formula; symmetry; method; result; measured
LiCoB4; Cmmm; r2SCAN; "ρ 3.74 g/cm3; signed distance to the hull of all other phases (positive above) 132 meV atom⁻¹; cohesive energy 5.30 eV atom⁻¹; D(EF) 0.28 per eV per atom"; -
Cu3 In3 S4 Se2; P-4m2; r2SCAN; "ρ 5.10 g/cm3; signed distance to the hull of all other phases (positive above) 7 meV atom⁻¹; cohesive energy 3.59 eV atom⁻¹"; -
Ag1 As2; P2₁/c; r2SCAN; "ρ 6.24 g/cm3; signed distance to the hull of all other phases (positive above) 33 meV atom⁻¹; cohesive energy 2.84 eV atom⁻¹"; -
bismuth iron chromium oxide (Bi₂FeCrO₆); Pc; r2SCAN+U; ρ 8.53 g/cm3; -
Au3 Cu1 H1; P4/nmm; r2SCAN; "ρ 15.99 g/cm3; D(EF) 0.217 per eV per atom"; -
Zr2C; P42/mnm; PBEsol; "ρ 6.45 g/cm3; signed distance to the hull of all other phases (positive above) 72 meV atom⁻¹; D(EF) 0.69 per eV per atom"; -
Pd9 Sb9 Ti7; C2; r2SCAN; "ρ 8.12 g/cm3; signed distance to the hull of all other phases (positive above) 128 meV atom⁻¹; cohesive energy 4.23 eV atom⁻¹; D(EF) 0.51 per eV per atom"; -
C3 P4 Sc8; R-3m; r2SCAN; "ρ 3.41 g/cm3; signed distance to the hull of all other phases (positive above) 184 meV atom⁻¹; cohesive energy 5.60 eV atom⁻¹; D(EF) 0.26 per eV per atom"; -
Er1 Lu1 Te2; R-3m; r2SCAN; "ρ 8.92 g/cm3; signed distance to the hull of all other phases (positive above) 72 meV atom⁻¹; D(EF) 0.55 per eV per atom"; -
In3 Y3 Zr2; P6₃/mcm; r2SCAN; "ρ 6.21 g/cm3; signed distance to the hull of all other phases (positive above) 45 meV atom⁻¹; cohesive energy 4.33 eV atom⁻¹; D(EF) 0.80 per eV per atom"; -
B6 Li1 Si11; Cmce; r2SCAN; "ρ 2.30 g/cm3; signed distance to the hull of all other phases (positive above) 59 meV atom⁻¹; cohesive energy 5.05 eV atom⁻¹"; -
Li4Ti4Ni5Ge5; I-4; r2SCAN; "ρ 6.08 g/cm3; signed distance to the hull of all other phases (positive above) 6 meV atom⁻¹; cohesive energy 4.36 eV atom⁻¹"; -
Na3HTe; P63/mmc; r2SCAN; "ρ 3.10 g/cm3; signed distance to the hull of all other phases (positive above) 24 meV atom⁻¹; cohesive energy 2.34 eV atom⁻¹"; -
Bi1 O2 Rb1; C2/c; r2SCAN; "ρ 6.34 g/cm3; cohesive energy 3.64 eV atom⁻¹"; -
K1 S1 Tl1; Pnma; PBEsol; "ρ 5.08 g/cm3; signed distance to the hull of all other phases (positive above) -8 meV atom⁻¹"; -
low-temperature 2H-barium manganite; -; r2SCAN; "ρ 5.86 g/cm3; signed distance to the hull of all other phases (positive above) -30 meV atom⁻¹; cohesive energy 5.38 eV atom⁻¹"; BaMnO3 (β, hexagonal, P63/mmc): density 6.07 g/cm³ (pycnometry)
Sb6 Sn5; Cmmm; r2SCAN; "ρ 6.89 g/cm3; signed distance to the hull of all other phases (positive above) 70 meV atom⁻¹; cohesive energy 2.82 eV atom⁻¹; D(EF) 0.49 per eV per atom"; -
Ge3 O8 Ti1; Cmmm; r2SCAN; "ρ 5.68 g/cm3; signed distance to the hull of all other phases (positive above) 30 meV atom⁻¹; cohesive energy 5.42 eV atom⁻¹"; -
B6 Mo1 Re2; Cmcm; r2SCAN; "ρ 10.70 g/cm3; signed distance to the hull of all other phases (positive above) 29 meV atom⁻¹; cohesive energy 6.86 eV atom⁻¹; D(EF) 0.28 per eV per atom"; -
Y(O2)F; P-6m2; r2SCAN+rVV10; "ρ 4.10 g/cm3; signed distance to the hull of all other phases (positive above) 469 meV atom⁻¹; cohesive energy 5.45 eV atom⁻¹"; -
GaSiS; R-3m; r2SCAN+D4; "ρ 3.37 g/cm3; signed distance to the hull of all other phases (positive above) 25 meV atom⁻¹"; -
C1 Ta1 V1; P3m1; r2SCAN; "ρ 10.92 g/cm3; signed distance to the hull of all other phases (positive above) 58 meV atom⁻¹; cohesive energy 7.32 eV atom⁻¹; D(EF) 0.30 per eV per atom"; -
Ni1 Se2 Zn1; Pmm2; r2SCAN; "ρ 5.42 g/cm3; signed distance to the hull of all other phases (positive above) 109 meV atom⁻¹; cohesive energy 3.28 eV atom⁻¹"; -
Ga1 Hf1 Nb1 O6; I-4; r2SCAN; "ρ 7.05 g/cm3; signed distance to the hull of all other phases (positive above) 53 meV atom⁻¹; cohesive energy 6.56 eV atom⁻¹"; -
Hg4Ni4OF13; F-43m; r2SCAN; "ρ 7.58 g/cm3; signed distance to the hull of all other phases (positive above) 38 meV atom⁻¹; cohesive energy 3.40 eV atom⁻¹; D(EF) 0.11 per eV per atom"; -
MoTc; P-3m1; r2SCAN+rVV10; "ρ 10.80 g/cm3; signed distance to the hull of all other phases (positive above) 84 meV atom⁻¹; cohesive energy 6.21 eV atom⁻¹; D(EF) 1.01 per eV per atom"; -
ramsdellite titanium dioxide; Pnma; r2SCAN; "ρ 3.90 g/cm3; signed distance to the hull of all other phases (positive above) 57 meV atom⁻¹; cohesive energy 6.72 eV atom⁻¹"; "density 3.87 g/cm³ (TiO2-R (ramsdellite)); TiO2 (phase not stated): cohesive energy 435 kcal/mol, or 6.29 eV per atom"
Ag4Mn3O8; P4132; r2SCAN; "ρ 6.56 g/cm3; signed distance to the hull of all other phases (positive above) 57 meV atom⁻¹; cohesive energy 4.16 eV atom⁻¹"; -
Hg3Te2I2; Cmm2; r2SCAN+rVV10; "ρ 7.13 g/cm3; signed distance to the hull of all other phases (positive above) 45 meV atom⁻¹; cohesive energy 1.67 eV atom⁻¹"; Hg3Te2I2 (phase not stated): density 7.08 g/cm³ (powder)
Li6 O16 Zn13; P-43n; r2SCAN; "ρ 5.01 g/cm3; signed distance to the hull of all other phases (positive above) 32 meV atom⁻¹; cohesive energy 3.82 eV atom⁻¹"; -
Ge1 P1 S1; Pnma; r2SCAN; "ρ 3.27 g/cm3; signed distance to the hull of all other phases (positive above) 81 meV atom⁻¹; cohesive energy 3.55 eV atom⁻¹"; -
Zn2BeO3; Cmc21; r2SCAN; "ρ 5.28 g/cm3; signed distance to the hull of all other phases (positive above) 21 meV atom⁻¹; cohesive energy 4.61 eV atom⁻¹"; -